Q: What does vdW-DF2 give for adsorbed methanol (MeOH) on the bare (100) facet of TiC (coverage 0.82 per nm², intact)?
A: The shortest bond from adsorbate O to surface Ti is 2.33 Å.